Calculated properties

We ran AM05 on the (100) surface of SrMg2InSn [I4mm] (film 4.7 angstroms in thickness) and found that its work function is 2.89 eV. When Cr replacing Ti (CrTi) in tetragonal lead titanate [P4mm] (1 out of 8) is calculated with PBEsol, the substitution energy is 4.20 eV. When Lu6TeO12 [R-3] is calculated with HSE12s, the computed band gap is 5.03 eV. We ran HISS on the (001) surface of CdAs2 (cadmium diarsenide) [P4_12_12] (film 20.6 angstroms in thickness) and found that its electron affinity is 3.14 eV.